First-principles data

* hexagonal indium(III) nitride (InN) [P63mc, No. 186], As substituting for In at the I2 intrinsic stacking fault on (0001), charge state 0: r²SCAN (remark: not checked against measurements; the reference site may not be converged; the charge may not stay on the guest) E_seg at the site nearest the fault plane, negative for binding -0.012 eV, segregation energy at the lowest-energy site near the fault (negative = bound) -0.113 eV, change in fault energy per 1% of sites, estimated for a dilute random solid solution -2.4 mJ/m²
* MoHCp adsorbed on Mo/Si-terminated tetragonal MoSi2(110): r²SCAN+rVV10//rev-vdW-DF2 (remark: the same calculation in rev-vdW-DF2 missed its lab check) formation energy, ΔE_form, using solid Mo, CH4 gas and H2 gas as references 4.50 eV
* wurtzite AlN co-doped with Mg (8.33% of cation sites) and Si (8.33% of cation sites), (0001)-oriented film at +1% biaxial strain, single Al40Mg4Si4N48 special quasirandom structure: LDA (remark: not checked against measurements) clamped static relative permittivity perpendicular to the c axis 8.44, static k value along c at fixed strain 9.95
* bare Mo(110) surface, reaction Mo(CO)6 → Mo(CO)5* + CO* at a full inhibitor layer of butanoic acid (bound by nPrCOOH → C4H7O* + O* + ½ H2; 3.9 per nm²), 1.54 nm² supercell, gas pressure 10 Pa: transition-state theory on optB88-vdW//r²SCAN+rVV10 (remark: not checked against measurements; an unconfirmed saddle; the inhibitors move aside, over an unknown barrier; with estimated vibrations) log10 of the rate constant from the adsorbed state in s⁻¹ at 250 °C -8.0
* Si-C bond breaking by acid hydrolysis (H3O⁺, aqueous) in the Si(OH)3-CH3 cluster model of a low-dielectric-constant organosilicate, 3 additional explicit water molecules, 1 M etchant, dissociative pathway: ωB97M-V/SMD//B3LYP-D4 (remark: this method missed its lab check; probably too high, as the hydronium must stay beside the bond) Δ‡G at 25 °C (greatest increase from the reactants or any preceding local minimum) 177.1 kJ mol⁻¹, log₁₀(k_TST/s⁻¹) per bond (25 °C, [etchant] = 1 M) -18.2, log_10 of the per-bond second-order Eyring rate constant (M⁻¹ s⁻¹) at 25 °C in the dilute limit -18.2
* bare TiN(100) slab, reaction Mo(NtBu)2(NMe2)2 → Mo(NtBu)2(NMe2)* + NMe2* (Mo(NtBu)2(NMe2)2 = bis(tert-butylimido)bis(dimethylamido)molybdenum) at a full inhibitor layer of ethanol (bound by EtOH → C2H5O* + ½ H2; 6.7 per nm²), less one molecule per cell,, 1.78 nm² supercell, gas pressure 10 Pa: transition-state theory on optB88-vdW//r²SCAN+rVV10 (remark: not checked against measurements; a product has no bond to the surface, and might desorb; with estimated vibrations) base-10 logarithm of the reverse rate coefficient in s⁻¹ at 250 °C 4.5
* polar Pca2₁ ZrO2 containing Gd on 6.25% of cation sites together with compensating O-site vacancies on 1.56% of O sites, fully relaxed, one Zr30Gd2O63 SQS, uniform shift-across (SA) switching path through Pbcm, O passing through the cation planes: HSE06 on r²SCAN+rVV10 geometries (remark: 4f levels left out) computed E_gap (at the transition state) 4.6 eV
* In2O3 with an amorphous structure, In atom (bonded to 5 O; 3.59 Å from the defect) at an O vacancy holding two H (charge 0; as two H on metals; the missing O was bonded to 4 In; nearest metals In at 2.0 Å, In at 2.1 Å, In at 2.9 Å, In at 3.2 Å and In at 3.6 Å): HSE06 on r²SCAN geometries (remark: such values missed their lab check, which had only other elements; a learned potential made the glass; the structure isn't a minimum in HSE06) ¹¹⁵In quadrupole coupling C_Q (eQV_zz/h) 299 MHz
* NBr2 + H⁻ channel of DEA to gaseous NHBr2: r²SCAN-D4//ωB97X-D3(BJ) (remark: not checked against measurements) thermochemical threshold Eth(0 K) 2.52 eV
* the reaction BN* → B* + N* on Ni-terminated δ-Ni2Si(100) (axes b < a < c): RPBE//rev-vdW-DF2 (remark: not checked against measurements) energy of reaction with all species adsorbed separately 1.18 eV
* amorphous InGaZnO4, Ga atom (bonded to 5 O; 2.41 Å from the defect) at interstitial H (charge +1; as a hydroxyl; nearest metals Ga at 2.4 Å, In at 2.5 Å, In at 2.7 Å, In at 2.9 Å and In at 3.0 Å): LAK on r²SCAN geometries (remark: such values missed their lab check; a learned potential made the glass) ⁷¹Ga quadrupolar coupling constant C_Q 15.0 MHz
* perovskite SrTiO3 with 3 Ba for Sr in 4 formula units, lowest arrangement found, (001) film at -1% biaxial strain, space group Pm, pseudocubic axes a ≤ b: r²SCAN+rVV10 (remark: not checked against measurements; functionals give different space groups; for one orientation of the dopants; the cell is polar, so this may be a frozen ferroelectric's response; omits the quantum motion that keeps real SrTiO3 non-polar; includes local shifts around the defects) point-charge polarization with formal ionic charges 20.9 μC/cm²
* Ag self-diffusion along the Σ17 (410)[001] symmetric tilt grain boundary in fcc Ag: RPBE (remark: the same calculation in r2SCAN missed its lab check; may depend on the cell's width) diffusion barrier of the Ag self-interstitial along [1-40] 0.66 eV
* hydroxylated m-HfO2(-111) (per nm²: 2.3 terminal OH, 2.3 μ-OH, 2.3 H2O), band of the Hf-O stretch of OH bonded to Hf (3 modes per cell), slab model with a cell area of 1.3 nm²: rev-vdW-DF2 (remark: such values missed their lab check in r2SCAN+rVV10; less sure, as it couples to atoms that were held) intensity-weighted band center in the harmonic approximation 464 cm⁻¹
* initially bare Ru(0001), after adsorbing 11.9 Br per nm², reaction Br(g) → Br(surface), 0.76 nm² cell: RPBE//r²SCAN+rVV10 (remark: r2SCAN+rVV10 missed its lab check; a rebuilt layer, which a real surface needn't reach) avg. reaction energy, zero to current coverage -2.00 eV
* w-AlN:Sc with Sc at 8.33% of cation sites, (0001)-oriented film at +3% biaxial strain, single Al44Sc4N48 special quasirandom structure: PBEsol (remark: not checked against measurements) cell length a 3.245 Å, c lattice parameter 4.863 Å